r2SCAN meta-GGA run on ordered W0.5Mo0.5Si2 (P4/mmm, no. 123) finished: N(EF) including spin-orbit coupling = 0.07 per eV per atom